Computed values

When a (10$\bar{1}$1) slab of rhombohedral Na$_{2}$Li$_{2}$PbSb$_{2}$ (space group R$\bar{3}$m) (8.4 Å thick) is calculated with TASK, the conduction band minimum below the vacuum level is 2.52 eV.
When hexagonal Y$_{6}$AlTe$_{2}$ (space group P$\bar{6}$2m) is calculated with N12, the density of states within about 0.2 eV of the Fermi energy is 1.487 states/eV per atom.
When nitrogen at the sulfur position in triclinic Sc$_{6}$As$_{3}$PS$_{2}$ (space group P$\bar{1}$) (on 1 of 6 sublattice sites) is calculated with r²SCAN, the unit-cell parameter a is 3.770 Å, the cell parameter along the b axis is 7.533 Å, the c-axis length is 8.427 Å, the mean distance between the dopant and its 6 nearest neighbours is 2.421 Å and the relative variation of the volume per atom is -2.018 %.
When a (001) slab of monoclinic Ag$_{2}$Cu$_{3}$Al$_{2}$ (space group C2/m) (20.8 Å thick) is calculated with r²SCAN, the work function Φ is 4.17 eV.
When a (100) slab of monoclinic Pd$_{8}$SbSe$_{2}$ (space group C2/m) (7.0 Å thick) is calculated with r²SCAN, the work function Φ is 4.72 eV.
When the (001) surface of NbNiAs (space group Pnma) (14.4 Å film) is calculated with SG4, the density of states within about 0.2 eV of the Fermi energy is 0.550 states/eV per atom.
When a neutral missing sulfur atom (site 2 of 3) in rhombohedral CdZn$_{5}$S$_{3}$Se$_{3}$ (space group R3) (simulation box of 24 atoms) is calculated with GGA-PBEsol, the calculated largest spacing between adjacent energy levels near the Fermi level is 1.396 eV and the calculated ε(lowest unoccupied) − ε(highest occupied) is 1.396 eV.
When a (110) slab of monoclinic Rb$_{2}$CaBr$_{4}$ (space group C2/m) (8.2 Å thick) is calculated with DFT-LDA (remark: doubtful: it includes the strain energy of another functional's geometry), the γ$_{surf}$ is 0.25 J m-2.